First-principles data

DFT-LDA gives VCrMnSi (space group F-43m) a density of states within about 0.2 eV of the Fermi energy of 1.000 states/eV per atom, an average band velocity magnitude at E_F of 2.223 10⁵ m/s, a near-E_F spin polarization of -30.97 % and a highest spin magnetic moment among all atomic sites of 1.013 Bohr magnetons. r²SCAN gives the (110) facet of Ba2Rh (space group P42/mnm) (10.1-Å-thick slab) a density of states within about 0.2 eV of the Fermi energy of 1.034 states/eV per atom. GGA-PBEsol predicts that the (110) facet of V5MnFe4 (space group P4/mmm) (8.0-Å-thick slab) has a density of states within about 0.2 eV of the Fermi energy of 0.912 states/eV per atom and a highest spin magnetic moment among all atomic sites of 0.000 Bohr magnetons. DFT-LDA gives CrMo3C2N2 (space group P3m1) a density of states within about 0.2 eV of the Fermi energy of 0.373 states/eV per atom.